According to r²SCAN, a substitutional Cd impurity at the Zn site in hexagonal SnZnNb4C2 [P-6m2] (on 1 of 4 sublattice sites) has a substitution energy of 0.22 eV.

At the mBEEF level, a substitutional Cl impurity at the S site (next to 3 Sn) in monoclinic SnHfS2Se2 [C2/m] (on 1 of 8 sublattice sites) (remark: doubtful: it includes the strain energy of another functional's geometry) shows a substitution energy of -0.32 eV.

At the HSE level, Ti substituting for Cr (6-fold site) in Nb3Cr3C [Fd-3m] (1 in 12) shows a substitution energy of -0.80 eV.

According to vdW-DF2, a substitutional Cd impurity at the Ag site (next to 12 Ag) in tetragonal Cu2Ag3 [P4/mmm] (on 1 of 24 sublattice sites) (remark: doubtful: it includes the strain energy of another functional's geometry) has a substitution energy of -0.07 eV.

At the HSE level, a substitutional Nb impurity at the Cu site in rhombohedral CuLaO3 (on 1 of 8 sublattice sites) (remark: doubtful: a missing or small moment may come from starting with too little spin, or none) shows a substitution energy of -10.82 eV.

At the SevenNet-l3i5 (machine-learned potential) level, a substitutional Sn impurity at the Sb site in monoclinic ScCa2SbO6 [P21/c] (on 1 of 4 sublattice sites) shows a substitution energy of 0.88 eV.

At the SOGGA level, a substitutional Sn impurity at the Pb site (site 2 of 2) in monoclinic Pb2Cd2RbCs3 [Pm] (on 1 of 8 sublattice sites) (remark: doubtful: it includes the strain energy of another functional's geometry) shows a substitution energy of -0.25 eV.

According to GGA-PBEsol, a substitutional Cl impurity at the Br site (site 1 of 3) in orthorhombic CuRb2Br3 [Pnma] (on 1 of 24 sublattice sites) has a substitution energy of -0.27 eV.

According to HSE, a substitutional Ra impurity at the Rb site (8-fold site) in tetragonal HgRb2GeSe4 [I-4] (on 1 of 8 sublattice sites) has a substitution energy of -0.72 eV.

At the r²SCAN level, a substitutional N impurity at the O site in orthorhombic OsOCl2 [Immm] (on 1 of 9 sublattice sites) (remark: doubtful: it includes the strain energy of another functional's geometry) shows a substitution energy of 1.81 eV.

According to vdW-DF3-opt2, a substitutional As impurity at the Nb site in monoclinic potassium niobate (KNbO3) [Pm] (on 1 of 6 sublattice sites) (remark: doubtful: it includes the strain energy of another functional's geometry) has a substitution energy of 6.82 eV.

According to LDA, a substitutional Si impurity at the Al site in cubic AlTi7 [Fm-3m] (on 1 of 4 sublattice sites) (remark: doubtful: it includes the strain energy of another functional's geometry) has a substitution energy of -0.92 eV.

At the r²SCAN level, a substitutional Sb impurity at the Zn site in tetragonal ZnBaSe2 [P42/m] (on 1 of 8 sublattice sites) shows a substitution energy of 1.99 eV.

At the r²SCAN level, a substitutional Na impurity at the Ca site (next to 8 In, 3 Pt and 2 Sn) in monoclinic SnIn3Pt2Ca2 [Cm] (on 1 of 8 sublattice sites) shows a substitution energy of 1.20 eV.

According to r2SCAN+SOC, Ti substituting for Nb (11-fold site) in Nb5Si3 [Fmmm] (1 in 20) (remark: doubtful: it includes the strain energy of another functional's geometry) has a substitution energy of -0.25 eV.

At the r²SCAN level, a substitutional Ti impurity at the Zr site in cubic barium zirconate [Pm-3m] (on 1 of 8 sublattice sites) shows a substitution energy of 1.20 eV.

At the HSE level, a substitutional Ru impurity at the Sc site in wolframite-type scandium niobate [P2/c] (on 1 of 4 sublattice sites) shows a substitution energy of 7.60 eV.

According to HSE, Pt substituting for Rh (site 2 of 2) in NbRh [P2/m] (1 in 12) has a substitution energy of -0.55 eV.

At the MS1 level, a substitutional Y impurity at the Sc site in wolframite-type scandium tantalate (on 1 of 4 sublattice sites) (remark: doubtful: it includes the strain energy of another functional's geometry) shows a substitution energy of -0.19 eV.

At the MACE-MPA-0 (machine-learned potential) level, Ta substituting for Nb in NbIr [P4/mmm] (1 in 16) shows a substitution energy of -0.21 eV.

At the r²SCAN level, a substitutional Mn impurity at the Mo site in hexagonal MoTaSi [P-62m] (on 1 of 9 sublattice sites) shows a substitution energy of 0.44 eV.

At the GGA-PBEsol level, N substituting for O (next to 2 Nb) in NaBa3Nb2O9 [P-3m1] (1 in 18) shows a substitution energy of 4.65 eV.

According to optPBE-vdW, Ir substituting for Sn in Ta3Sn [Pm-3n] (1 in 8) (remark: doubtful: it includes the strain energy of another functional's geometry) has a substitution energy of -1.38 eV.

According to r2SCAN+D3(BJ)-ATM, a substitutional Cu impurity at the Cd site (site 1 of 6) in monoclinic ordered CdS0.5Se0.5 [Pm] (on 1 of 12 sublattice sites) (remark: doubtful: it includes the strain energy of another functional's geometry) has a substitution energy of 1.63 eV.